Simulation summary

O vacancy near the Al<sub>2</sub>O<sub>3</sub>/In-terminated InAs(001) interface, 0.4 Å into the amorphous Al2O3 from interface 1, the upper cation-terminated (001) face of InAs against Al2O3, total charge 0, reaction: the O vacancy + H2 → 2 H on its cations | HSE06 + transition-state theory with a kT/h prefactor (remark: one path at one site in one model; the H2 is bound to the site; an end point may not be fully relaxed; may include a change elsewhere in the stack; not checked against measurements) | log10 of the backward rate constant in s⁻¹, including ZPE correction, at 125 °C 0.5 | log10 of the backward rate constant in s⁻¹, including ZPE correction, at 400 °C 5.8